Calculated properties

| Formula | Space group | Case | Method | Remark | γ_surf [J m⁻²] |
|---|---|---|---|---|---|
| (111) Y6Al2N surface | Fm-3m, no. 225 | slab thickness = 5.5 Å | PET-MAD-S 1.6 (machine-learned potential) | - | 1.1 |
| (101) SrY4In5 surface | P4/mmm, no. 123 | slab thickness = 11.1 Å | r²SCAN+SOC | doubtful: it includes the strain energy of another functional's geometry | 1.1 |
| (100) ordered HgSe0.5Te0.5 surface | Pmn21, no. 31 | slab thickness = 6.7 Å | r2SCAN | - | 0.2 |
| (10-10) Sc3PtZn3Si2 surface | P-62m, no. 189 | slab thickness = 11.3 Å | r2SCAN | - | 1.6 |
| (101) BeAg2I4 surface | I-42m, no. 121 | slab thickness = 5.6 Å | SevenNet-0 (machine-learned potential) | - | 0.0 |
| Sc4AsTe3 | I4/mmm | (100) surface, 8.5 Å film | HSEsol | doubtful: it includes the strain energy of another functional's geometry | 0.5 |
| (11-20) BaMg2Ag4Zn surface | R-3m, no. 166 | slab thickness = 11.5 Å | r2SCAN | - | 0.7 |
| (10-10) ScCu3Ga2 surface | P63/mmc, no. 194 | slab thickness = 3.6 Å | LDA | doubtful: it includes the strain energy of another functional's geometry | 1.7 |
| Fe8N | I4/mmm | (101) surface, 4.1 Å film | r2SCAN | - | 2.5 |
| (001) Zr2InN surface | Cmcm, no. 63 | slab thickness = 4.6 Å | PET-OMAD-S (machine-learned potential) | - | 1.3 |
| (100) ZrPd3 surface | I4/mmm, no. 139 | slab thickness = 7.9 Å | PBEsol | - | 2.2 |
| (11-20) NiAuAgIn2 surface | P3m1, no. 156 | slab thickness = 4.4 Å | HSE06 | doubtful: it includes the strain energy of another functional's geometry | 0.8 |
| (100) LaAgCuGe2 surface | I-4m2, no. 119 | slab thickness = 4.3 Å | SevenNet-0 (machine-learned potential) | - | 0.9 |
| (110) CsCl-type LuCd surface | Pm-3m, no. 221 | slab thickness = 15.3 Å | vdW-DF-cx | doubtful: it includes the strain energy of another functional's geometry | 1.3 |
| (110) YbAu2 surface | I4/mmm, no. 139 | slab thickness = 7.8 Å | SG4 | doubtful: it includes the strain energy of another functional's geometry | 0.8 |
| (001) Ti2AlO5 surface | Cmcm, no. 63 | slab thickness = 19.3 Å | optPBE-vdW | doubtful: it includes the strain energy of another functional's geometry | 1.6 |
| (11-20) MgBeSe2 surface | P3m1, no. 156 | slab thickness = 7.8 Å | PBEsol | - | 0.3 |
| (10-11) Ta6Co7 surface | R-3m, no. 166 | slab thickness = 4.1 Å | HSE06 | doubtful: it includes the strain energy of another functional's geometry | 3.2 |
| LaNi9In2 | P4/mbm | (100) surface, 8.2 Å film | r2SCAN | - | 1.8 |
| (110) Ta5W4Cu surface | P4/mmm, no. 123 | slab thickness = 9.1 Å | EAM (force field) | - | 2.2 |
| (001) Ca3TaN3 surface | Cmcm, no. 63 | slab thickness = 7.6 Å | HSE06 | - | 0.8 |
| (101) Mg4AgGa5 surface | P4/mmm, no. 123 | slab thickness = 8.9 Å | PBEsol | doubtful: the cells may differ in a second way, such as a distortion that only some of them made, so their differences needn't come from the stated change | 0.8 |
| (10-10) Pb6STe5 surface | P-3m1, no. 164 | slab thickness = 3.9 Å | r2SCAN | - | 0.4 |
| (10-10) Y3RhGa3Sn2 surface | P-62m, no. 189 | slab thickness = 6.2 Å | HSE06 | doubtful: it includes the strain energy of another functional's geometry | 1.0 |
| (0001) NiAl6 surface | R-3, no. 148 | slab thickness = 11.2 Å | r²SCAN+rVV10 | - | 1.1 |
| NiCu3 | I4/mmm | (100) surface, 5.3 Å film | MEAM (force field) | - | 1.5 |
| (11-20) HfZr2NbN4 surface | R-3m, no. 166 | slab thickness = 4.8 Å | PET-OMat-S (machine-learned potential) | - | 2.3 |
| GaAl2N3 | P31m | (10-10) surface, 14.1 Å film | PBEsol | - | 2.2 |
| (10-10) Mg2MnPd3 surface | P-3m1, no. 164 | slab thickness = 11.4 Å | PBEsol | not the ground state | 1.6 |
| RuCoNiAl | I-4m2 | (100) surface, 3.6 Å film | MACE-MPA-0 (machine-learned potential) | - | 2.2 |
| Fr2TlAlF6 | Fm-3m | (110) surface, 9.6 Å film | HISS | doubtful: it includes the strain energy of another functional's geometry | 0.3 |
| SrCa2Ga2 | I4/mmm | (100) surface, 7.3 Å film | PBEsol | - | 0.6 |